{"formula": "Ni8Ge3Si", "sg": "Imm2", "case": "neutral Ni vacancy (site 2 of 5), 36-atom cell", "xc": "DFT-PBEsol", "average DOS within approximately ±0.4 eV of the Fermi level [states/eV per atom]": 0.554}
{"formula": "NiAs-type aluminum arsenide", "sg": "P63/mmc", "case": "Ge_As, 1 in 36", "xc": "DFT (r2SCAN)", "average DOS within approximately ±0.4 eV of the Fermi level [states/eV per atom]": 0.211}
{"formula": "Ta2NbNi3Al6", "sg": "Cm", "xc": "vdW-DF-cx", "average DOS within approximately ±0.4 eV of the Fermi level [states/eV per atom]": 0.640}
{"formula": "Au6CuAl2", "sg": "Fmmm", "case": "Ge_Al, 1 in 6", "xc": "DFT (r2SCAN)", "average DOS within approximately ±0.4 eV of the Fermi level [states/eV per atom]": 0.287}
{"formula": "V2NiAu", "sg": "P4/mmm", "case": "Vac_Ni×, 32-atom cell", "xc": "hybrid DFT (HSE06)", "average DOS within approximately ±0.4 eV of the Fermi level [states/eV per atom]": 0.644}
{"formula": "ZrNiSi2", "sg": "Cmcm", "case": "Cu_Ni, 1 in 8", "xc": "DFT-PBEsol", "remark": "doubtful: it relaxed to a cell whose proportions differ from the given one's by over 8%", "average DOS within approximately ±0.4 eV of the Fermi level [states/eV per atom]": 0.272}
{"formula": "La2Pd2PAsO2", "sg": "P4mm", "case": "Sn_As, 1 in 4", "xc": "hybrid DFT (HSE06)", "average DOS within approximately ±0.4 eV of the Fermi level [states/eV per atom]": 0.234}
{"formula": "Zr4SiGe7", "sg": "Cm", "xc": "DFT-PBEsol", "average DOS within approximately ±0.4 eV of the Fermi level [states/eV per atom]": 0.309, "polycrystalline shear modulus in the Voigt-Reuss-Hill approximation [GPa]": 82.68, "modulus of elasticity (Hill average) [GPa]": 202.2, "highest Gamma-point phonon wavenumber of the calculated cell [cm⁻¹]": 280.7, "formation energy referenced to the Cmcm phases of ZrSi2 and ZrGe2 [meV atom⁻¹]": 6.265, "Poisson's ratio (Voigt–Reuss–Hill average)": 0.223}
{"formula": "Y2Cu3InGa4", "sg": "C222", "case": "Sn substituting for Ga (site 1 of 3), 1 in 12", "xc": "DFT (LDA)", "average DOS within approximately ±0.4 eV of the Fermi level [states/eV per atom]": 0.351}
{"formula": "Ba2MgRuO6", "sg": "Fm-3m", "xc": "DFT-PBEsol", "remark": "not the ground state", "average DOS within approximately ±0.4 eV of the Fermi level [states/eV per atom]": 0.422, "degree of spin polarisation around EF [%]": 50.88, "maximum site-projected spin moment [μ_B]": 0.969}
{"formula": "Sc2C", "sg": "P-3m1", "xc": "SG4", "average DOS within approximately ±0.4 eV of the Fermi level [states/eV per atom]": 0.816}
{"formula": "SnGe6", "sg": "R-3m", "case": "V_Ge× (site 5 of 6), 42-atom cell", "xc": "HISS", "average DOS within approximately ±0.4 eV of the Fermi level [states/eV per atom]": 0.122}
{"formula": "W3Si5C8", "sg": "Cm", "case": "neutral W vacancy (site 3 of 3), 32-atom cell", "xc": "hybrid DFT (HSE06)", "average DOS within approximately ±0.4 eV of the Fermi level [states/eV per atom]": 0.120}
{"formula": "Ti6PtAu", "sg": "Pm-3", "case": "Cu substituting for Au, 1 in 4", "xc": "r²SCAN+SOC", "average DOS within approximately ±0.4 eV of the Fermi level [states/eV per atom]": 1.109}
{"formula": "A15 Mo3Al", "sg": "Pm-3n", "case": "Ga_Mo, 1 in 24", "xc": "DFT (r2SCAN)", "average DOS within approximately ±0.4 eV of the Fermi level [states/eV per atom]": 0.484}
{"formula": "HfNi4Al3", "sg": "R-3m", "case": "V_Ni× (next to 5 Al, 3 Hf and 6 Ni), 32-atom cell", "xc": "optB88-vdW", "average DOS within approximately ±0.4 eV of the Fermi level [states/eV per atom]": 0.512}
{"formula": "NbMoPt14", "sg": "P4/mmm", "case": "V_Pt× (site 5 of 5), 32-atom cell", "xc": "hybrid DFT (HSE06)", "average DOS within approximately ±0.4 eV of the Fermi level [states/eV per atom]": 0.588}
{"formula": "Al4Hf2ZrC6", "sg": "R-3m", "xc": "hybrid DFT (HSE06)", "average DOS within approximately ±0.4 eV of the Fermi level [states/eV per atom]": 0.090}
{"formula": "Ag2Al", "sg": "P2/m", "case": "Mg_Ag (next to 10 Ag and 2 Al), 1 in 16", "xc": "hybrid DFT (HSE06)", "average DOS within approximately ±0.4 eV of the Fermi level [states/eV per atom]": 0.226}
{"formula": "CeC3O6H3", "sg": "R3m", "case": "V_O× (3-fold site), 26-atom cell", "xc": "DFT (r2SCAN)", "average DOS within approximately ±0.4 eV of the Fermi level [states/eV per atom]": 0.153, "degree of spin polarisation around EF [%]": 89.28, "total magnetic moment per cell [μ_B]": 2, "maximum site-projected spin moment [μ_B]": 0.967}
{"formula": "delta-Pd2Al3", "sg": "P-3m1", "xc": "r²SCAN+rVV10+SOC", "average DOS within approximately ±0.4 eV of the Fermi level [states/eV per atom]": 0.219}
{"formula": "Y2ZnAl", "sg": "Amm2", "xc": "BEEF-vdW", "average DOS within approximately ±0.4 eV of the Fermi level [states/eV per atom]": 1.039}
{"formula": "MnAgIn2Se2S2", "sg": "Fmm2", "xc": "DFT-PBEsol", "average DOS within approximately ±0.4 eV of the Fermi level [states/eV per atom]": 0.301, "degree of spin polarisation around EF [%]": -51.49, "maximum site-projected spin moment [μ_B]": 3.788, "formation energy referenced to the I-42m phases of MnAgIn2Se4 and MnAgIn2S4 [meV atom⁻¹]": 2.514}
{"formula": "ScZrPd4Ga2", "sg": "P-6m2", "xc": "DFT-PBEsol", "average DOS within approximately ±0.4 eV of the Fermi level [states/eV per atom]": 0.560}
{"formula": "Ta4WSe10", "case": "Sb_Ta (site 4 of 4) in a sheet, 1 in 8", "xc": "r²SCAN+SOC", "average DOS within approximately ±0.4 eV of the Fermi level [states/eV per atom]": 0.371}
{"formula": "TiMo3S7Se", "sg": "Pm", "xc": "vdW-DF-cx", "average DOS within approximately ±0.4 eV of the Fermi level [states/eV per atom]": 0.325}
{"formula": "Ti5Pd", "sg": "Cmmm", "case": "W substituting for Ti (site 3 of 3), 5% W", "xc": "DFT (r2SCAN)", "average DOS within approximately ±0.4 eV of the Fermi level [states/eV per atom]": 1.223}
{"formula": "aluminum (Al)", "sg": "I4/mmm", "xc": "r²SCAN+SOC", "remark": "doubtful", "average DOS within approximately ±0.4 eV of the Fermi level [states/eV per atom]": 0.345}
{"formula": "SrCa2Ir", "sg": "Cmcm", "case": "Sr_Ca×, 24-atom cell", "xc": "DFT-PBEsol", "average DOS within approximately ±0.4 eV of the Fermi level [states/eV per atom]": 0.513}
{"formula": "Sc2Ru4GaAl", "sg": "P4/mmm", "case": "V_Sc× (site 2 of 2), 32-atom cell", "xc": "HSEsol", "average DOS within approximately ±0.4 eV of the Fermi level [states/eV per atom]": 0.440}
{"formula": "Y2Cu2Ge", "sg": "C2/m", "xc": "DFT (r2SCAN)", "average DOS within approximately ±0.4 eV of the Fermi level [states/eV per atom]": 0.587}
{"formula": "Pt7Ag5", "sg": "Pmm2", "xc": "vdW-DF", "average DOS within approximately ±0.4 eV of the Fermi level [states/eV per atom]": 0.744}